Simulation summary

compound & symmetry & theory & ΔH_mix relative to Ti2GeSi3 (C2) and Ta2GeSi3 (C2) [meV/atom] \\
\hline
TaTiGeSi3 & C2 & PET-OMat-S (machine-learned potential) & -6.414 \\